Computed values

TiNb2Mo (F-43m), (110) surface, 9.1 Å film
functional: DFT-PBEsol
calculated band gap: 0.0 eV

GaAuHf4N2 (P-6m2), iron substituting for gallium (Fe_Ga), 1 out of 4
functional: DFT-HSE06
remark: doubtful
ΔE_sub: 1.6 eV

Ti2LaKO6 (Amm2), hydrogen substituting for oxygen (H_O) (site 3 of 3), 1 out of 24
functional: DFT-HSE06
remark: doubtful: the run may have ended in a false, metastable or unconverged electronic or spin state
calculated widest gap in the density of states around EF: 3.166 eV
calculated occupied-unoccupied gap: 0.000 eV

RbCs2I3Br6 (C2/m)
functional: DFT-HSE06
calculated band gap: 3.0 eV

AuBa2O2Br (R-3m)
functional: SevenNet-l3i5 (machine-learned potential)
remark: without LO-TO splitting
highest Γ-point phonon frequency: 529 cm⁻¹

BaSr, (10-10) film, about 11 Å thick, with Ca for the outermost Ba
functional: HSEsol
workfunction: 2.6 eV

InMgSr3 (Cmcm), (001) facet, 8.7 Å thick
functional: DFT-HSE06
workfunction: 2.9 eV

Rh2FeGe (I4/mmm), (100) facet, 4.0 Å thick
functional: PBEsol+SOC
workfunction: 4.7 eV

Al5Cu (P4/mmm), (101) facet, 13.6 Å thick
functional: HISS
remark: doubtful
N(E) within ~0.2 eV of EF: 0.344 states/eV per atom

Pt3Cu (Cmmm), neutral Pt-on-Cu antisite, 32-atom cell, Cu-rich
functional: PET-OMAD-S (machine-learned potential)
formation enthalpy: 0.8 eV

Ga3CuPd4La2 (P-4m2), neutral palladium vacancy (V_Pd) (site 3 of 3), 30-site supercell
functional: r²SCAN+D3(BJ)+SOC
N(E) within ~0.4 eV of EF: 0.615 states/eV per atom

ZrTiSe4 (C2/m), neutral Ti-on-Zr antisite, 36-atom cell
functional: DFT (LDA)
N(E) within ~0.4 eV of EF: 0.315 states/eV per atom

In3AlO4 (Amm2)
functional: DFT-r2SCAN
elastic-constant Debye temperature TD: 305.7 K

ZnYAsO (R-3m), (11-20) facet, 3.9 Å thick
functional: HISS
remark: doubtful: it includes the strain energy of another functional's geometry
surface energy per unit area: 0.8 J/m²

AgRaPoF (P4/nmm)
functional: DFT-r2SCAN
average volume per atom: 28 Å³/atom

ZnBi2F12 (P-1), sheet, 1 layer
functional: GW (G0W0@r²SCAN)
calculated band gap: 6.8 eV

Ta2Se3Te (P-6m2), arsenic substituting for selenium (As_Se) (site 3 of 3), 1 out of 18
functional: rev-vdW-DF2
N(E) within ~0.4 eV of EF: 0.770 states/eV per atom

InAg8 (I4/mmm), (001) facet, 8.3 Å thick
functional: DFT-PBEsol
calculated band gap: 0.0 eV

MoAl2O6 (P42/mnm), (001) facet, 8.6 Å thick
functional: WC
remark: doubtful: it includes the strain energy of another functional's geometry
surface energy per unit area: 1.6 J/m²

GaPtCa (P-6m2), (11-20) facet, 4.3 Å thick
functional: DFT-PBEsol
remark: doubtful
workfunction: 3.2 eV

Nb4Cu8AlGa3 (I4/mmm)
functional: PET-OMAD-S (machine-learned potential)
average volume per atom: 14 Å³/atom

UPS (P4/nmm), (100) facet, 14.8 Å thick
functional: LDA+SOC
remark: doubtful: it includes the strain energy of another functional's geometry
surface energy per unit area: 1.6 J/m²

NiPt6Co2 (Fmmm), (010) facet, 16.8 Å thick
functional: r²SCAN+rVV10
net spin moment: 0.8 μB per atom

Hg3Cd3S2Se4 (P1)
functional: DFT-PBEsol
calculated band gap: 0.0 eV

Ru2LaSiP (Fmm2)
functional: SOGGA
N(E) within ~0.4 eV of EF: 0.423 states/eV per atom

ZnMgS2 (I-42d), neutral magnesium antisite on the zinc site (Mg_Zn), 32-atom host supercell, chemical potentials taken from the elemental phases
functional: SCAN
remark: doubtful: it includes the strain energy of another functional's geometry
formation enthalpy: -1.4 eV

Ru6Nb2B (Fm-3m), (111) facet, 18.2 Å thick
functional: HSE12
calculated band gap: 0.0 eV

Zn2MgSrF8 (Cmmm), (010) facet, 10.6 Å thick
functional: HISS
calculated minimum direct band gap: 7.670 eV

ZnSn2 (Fm-3m), neutral Sn vacancy, 24-atom cell
functional: vdW-DF3-opt1
remark: doubtful
N(E) within ~0.4 eV of EF: 0.439 states/eV per atom

TiMn2S6, neutral Mn vacancy in a sheet, 27-atom cell
functional: HISS
remark: doubtful
ionisation energy: 6.4 eV

InTi2S (R3m)
functional: DFT-HSE06
N(E) within ~0.4 eV of EF: 0.529 states/eV per atom

Au2SrBa3O (Immm)
functional: DFT-PBEsol
N(E) within ~0.4 eV of EF: 0.720 states/eV per atom